[transition-state theory on HSE06-D3(BJ)//r2SCAN+rVV10] Ge/Si(001)-2×1 with its top layer made of Ge and nothing else adsorbed, reaction SiHCl* → SiCl* + H* (decomposition of an adsorbed fragment; the group's H moves to a surface Ge atom that is two bonds from its site) bridging the two atoms of one dimer (Ge and Ge), 2.36 nm² surface cell (remark: r2SCAN+rVV10 missed its lab check on barriers): log10 of the rate constant of crossing the barrier in s⁻¹ (400 °C) = 4.2, log10 of the rate constant of crossing the barrier in s⁻¹ (600 °C) = 6.3, log10 of the rate constant of crossing the barrier in s⁻¹ (800 °C) = 7.6, log10 of the rate constant of crossing the barrier in s⁻¹ (1000 °C) = 8.4